First-principles data

| Formula | Space group | Method | Result |
|---|---|---|---|
| trirutile-type Al2TeO6 | - | DFT-r2SCAN | ρ 5.32 g/cm3; decomposition energy ΔEd (compound minus competing phases) -128 meV/atom; cohesive energy 5.32 eV atom⁻¹ |
| Cs1 Hf1 Na1 O3 | I4mm, #107 | DFT-r2SCAN | ρ 6.40 g/cm3; decomposition energy ΔEd (compound minus competing phases) 87 meV/atom; cohesive energy 5.46 eV atom⁻¹ |
| Rb1 Sc1 Te2 | R-3m, #166 | DFT-r2SCAN | ρ 4.66 g/cm3; decomposition energy ΔEd (compound minus competing phases) -42 meV/atom; cohesive energy 3.80 eV atom⁻¹ |
| FeGa2S4 | P-3m1 | DFT-r2SCAN | ρ 3.73 g/cm3; decomposition energy ΔEd (compound minus competing phases) 22 meV/atom; cohesive energy 3.89 eV atom⁻¹ |
| Cl3 Hf1 Ne1 | P63/mmc, #194 | DFT-r2SCAN | ρ 3.66 g/cm3; decomposition energy ΔEd (compound minus competing phases) 36 meV/atom; cohesive energy 3.63 eV atom⁻¹; D(EF) 0.04 per eV per atom |
| Lu1 Sb1 Te1 | P4/nmm, #129 | DFT-r2SCAN | ρ 8.65 g/cm3; decomposition energy ΔEd (compound minus competing phases) 32 meV/atom; cohesive energy 4.15 eV atom⁻¹; D(EF) 0.16 per eV per atom |
| Au1 B1 Ba2 O3 | P-3m1, #164 | r²SCAN+rVV10 | ρ 6.14 g/cm3; decomposition energy ΔEd (compound minus competing phases) 81 meV/atom; cohesive energy 5.80 eV atom⁻¹ |
| O4 Rb3 Ta1 | C2, #5 | DFT-r2SCAN | ρ 4.40 g/cm3; decomposition energy ΔEd (compound minus competing phases) 28 meV/atom |
| H4 Se8 Ti3 | P-1, #2 | r²SCAN+D4 | ρ 3.93 g/cm3; decomposition energy ΔEd (compound minus competing phases) 36 meV/atom; D(EF) 0.09 per eV per atom |
| Li1 Nb1 O6 W1 | R3, #146 | DFT-r2SCAN | ρ 5.98 g/cm3; decomposition energy ΔEd (compound minus competing phases) 19 meV/atom |
| C2 Mo2 Ti1 | P-3m1, #164 | DFT-r2SCAN | ρ 7.67 g/cm3; cohesive energy 6.75 eV atom⁻¹; D(EF) 0.364 per eV per atom |
| niobium(IV) diphosphate | P-1, #2 | DFT-r2SCAN | ρ 2.80 g/cm3; decomposition energy ΔEd (compound minus competing phases) 141 meV/atom; cohesive energy 5.67 eV atom⁻¹ |